Computed values

Crystal, Space group, Case, Theory, Remark, me* [m₀]
magnesium cadmium zinc oxide MgCdZn₄O₆, Cm, -, RPBE, -, 0.18
ordered Sn₀.₅Si₀.₅O₂, Pmma, at 4.5 GPa, DFT-r2SCAN, -, 0.58
GaAlInB₅N₈, Pm, "-2.25% biaxial strain in the (001) plane, other dimensions held", revPBE, -, 0.98
ordered In₀.₂₅Ga₀.₂₅Al₀.₅P, P3m1, -, DFT-PBE, -, 0.16
GeSn5N8, Pm, -, DFT (LDA), -, 0.13
ordered Ga₀.₅Al₀.₅N, Pmc2₁, -, DFT-PBEsol, -, 0.25
ZnSiN₂ (zinc silicon nitride), P3m1, -, DFT-r2SCAN, -, 0.24
yttrium gallium nitride YGa₃N₄, Pc, on the lattice of InGa3N4, GLLB-SC, -, 0.24
ZnSnO₃ (zinc metastannate), R3c, -3.6% biaxial strain in the (0001) plane, DFT-PBE, -, 0.19
ordered PbHf₀.₅Zr₀.₅O₃, P4/mmm, -, DFT-PBE, doubtful, 0.27
CdN2, Pna21, -, DFT-PBEsol, -, 1.18
α-alane (AlH₃), -, -, DFT-PBE, -, 0.31
SnHf3O8, P3m1, -3% biaxial strain in the (10-10) plane, DFT-PBEsol, -, 1.11
InPS₄, I4̄, -, DFT-PBE, -, 0.42
Ga4AlPAs4, Cm, "+2.25% biaxial strain in the (001) plane, other dimensions held", DFT-PBE, -, 0.05
Ga₅C₃N, P6₃mc, on the lattice of Al5C3N, DFT-PBEsol, -, 0.28